First-principles data

Al3Cu8Ti5 (Pm-3m) by DFT-r2SCAN => total magnetic moment per atom 0.16 μB/atom
chalcopyrite SnBeP2, (110) facet by DFT-r2SCAN => surface energy 1.00 J m⁻²
V2Mn2C3 (R-3m), double counting: fixed, bands: r2scan, kelvin: 600 by r2SCAN+DMFT at 600 K with a fixed double counting, paramagnetic => theoretical paramagnetic-phase band gap from dynamical mean-field theory 0.0 eV, largest long-lived local moment along one axis in paramagnetic DMFT 0.68 Bohr magnetons, largest instantaneous local magnetic moment along one axis from DMFT 2.05 Bohr magnetons
Nb15CrO13 (P4/mmm) by DFT-r2SCAN => formation energy -1.95 eV/atom